Computed values

## ZrAuPb2 (space group P4/nmm)
PET-MAD-S 1.6 (machine-learned potential) results
c44: 17.37 GPa